| Crystal | Space group | Method | Density of states within about 0.2 eV of the Fermi level [states/eV per atom] |
|---|---|---|---|
| NbTiSi4 | No. 38 | LDA | 0.418 |